r2SCAN+rVV10 run on K₂PtBr₄ [P4/mmm, #123] finished: mean onsite force constant of the potassium atoms = 28 N/m, mean onsite force constant of the platinum atoms = 221 N/m, mean onsite force constant of the bromine atoms = 80 N/m
DFT (r2SCAN) run on φ-AgIn2 [I4/mcm] finished: mean onsite force constant of the silver atoms = 61 N/m, mean onsite force constant of the indium atoms = 45 N/m
r2SCAN+U run on NiScTeO₆ [P4₂nm, #102] finished: mean onsite force constant of the nickel atoms = 304 N/m, mean onsite force constant of the scandium atoms = 246 N/m, mean onsite force constant of the tellurium atoms = 635 N/m, mean onsite force constant of the oxygen atoms = 227 N/m
DFT (r2SCAN) run on NdZnPO [R-3m] finished: mean onsite force constant of the neodymium atoms = 187 N/m, mean onsite force constant of the zinc atoms = 90 N/m, mean onsite force constant of the phosphorus atoms = 147 N/m, mean onsite force constant of the oxygen atoms = 142 N/m
DFT (r2SCAN) run on Ca5Zr3F22 [P21212] finished: mean onsite force constant of the calcium atoms = 123 N/m, mean onsite force constant of the zirconium atoms = 452 N/m, mean onsite force constant of the fluorine atoms = 119 N/m
DFT (r2SCAN) run on Sr2InF7 [P21/c] finished: mean onsite force constant of the strontium atoms = 123 N/m, mean onsite force constant of the indium atoms = 319 N/m, mean onsite force constant of the fluorine atoms = 98 N/m
r2SCAN+rVV10 run on Sr3Ca3As4P2 [P-62m] finished: mean onsite force constant of the strontium atoms = 90 N/m, mean onsite force constant of the calcium atoms = 73 N/m, mean onsite force constant of the arsenic atoms = 103 N/m, mean onsite force constant of the phosphorus atoms = 102 N/m
r2SCAN+U run on Li₂CrF₆ [P2₁/c, #14] finished: mean onsite force constant of the lithium atoms = 49 N/m, mean onsite force constant of the chromium atoms = 612 N/m, mean onsite force constant of the fluorine atoms = 144 N/m
DFT (r2SCAN) run on YBiO₄ [P2/c, #13] finished: mean onsite force constant of the yttrium atoms = 206 N/m, mean onsite force constant of the bismuth atoms = 422 N/m, mean onsite force constant of the oxygen atoms = 179 N/m
DFT (r2SCAN) run on full-Heusler Co₂TiGe finished: mean onsite force constant of the cobalt atoms = 144 N/m, mean onsite force constant of the titanium atoms = 200 N/m, mean onsite force constant of the germanium atoms = 168 N/m
DFT (r2SCAN) run on Ba₂CaF₈ [Cm, #8] finished: mean onsite force constant of the barium atoms = 107 N/m, mean onsite force constant of the calcium atoms = 117 N/m, mean onsite force constant of the fluorine atoms = 62 N/m
r2SCAN+U+rVV10 run on Co(NH₃)₂Cl₂ [C2/m, #12] finished: mean onsite force constant of the cobalt atoms = 142 N/m, mean onsite force constant of the nitrogen atoms = 824 N/m, mean onsite force constant of the hydrogen atoms = 270 N/m, mean onsite force constant of the chlorine atoms = 58 N/m
DFT (r2SCAN) run on MnGe [P2₁3, #198] finished: mean onsite force constant of the manganese atoms = 116 N/m, mean onsite force constant of the germanium atoms = 112 N/m
DFT (r2SCAN) run on CrVO4-type TlPO₄ finished: mean onsite force constant of the thallium atoms = 223 N/m, mean onsite force constant of the phosphorus atoms = 936 N/m, mean onsite force constant of the oxygen atoms = 316 N/m
r2SCAN+rVV10 run on C₁₀H₆CoN₆NaO₈ [P-1, #2] finished: mean onsite force constant of the sodium atoms = 51 N/m, mean onsite force constant of the cobalt atoms = 569 N/m, mean onsite force constant of the carbon atoms = 822 N/m, mean onsite force constant of the oxygen atoms = 412 N/m, mean onsite force constant of the nitrogen atoms = 698 N/m, mean onsite force constant of the hydrogen atoms = 233 N/m
DFT (r2SCAN) run on LiYSiO₄ [P2₁/c, #14] finished: mean onsite force constant of the lithium atoms = 68 N/m, mean onsite force constant of the yttrium atoms = 255 N/m, mean onsite force constant of the silicon atoms = 740 N/m, mean onsite force constant of the oxygen atoms = 281 N/m
r2SCAN+rVV10 run on ErSeI [Pmmn, #59] finished: mean onsite force constant of the erbium atoms = 125 N/m, mean onsite force constant of the selenium atoms = 108 N/m, mean onsite force constant of the iodine atoms = 59 N/m
DFT (r2SCAN) run on YAu [Cmcm] finished: mean onsite force constant of the yttrium atoms = 88 N/m, mean onsite force constant of the gold atoms = 79 N/m
DFT (r2SCAN) run on Cu₂MnGaSe₄ [I-4, #82] finished: mean onsite force constant of the copper atoms = 75 N/m, mean onsite force constant of the manganese atoms = 114 N/m, mean onsite force constant of the gallium atoms = 139 N/m, mean onsite force constant of the selenium atoms = 132 N/m
DFT (r2SCAN) run on CaFe₂PN [Cmcm, #63] finished: mean onsite force constant of the calcium atoms = 123 N/m, mean onsite force constant of the iron atoms = 203 N/m, mean onsite force constant of the phosphorus atoms = 186 N/m, mean onsite force constant of the nitrogen atoms = 227 N/m